{"formula": "uncovered (111) face of platinum", "case": "Cl atom (in BCl2; bonded to B) of the adsorbed product of the step BCl3 → BCl2* + Cl*, coverage 0.94 per nm²", "xc": "r²SCAN on r²SCAN+rVV10 geometries", "remark": "the program warned about the relaxation's electronic state; the product may have lower forms", "ground-state QTAIM charge of Cl [e]": -0.67, "final-state Bader charge of Cl, including the core-hole charge [e]": -0.03, "ΔN_Bader of the adsorbate (core-hole state minus ground state, overestimates charge transfer)": 0.66}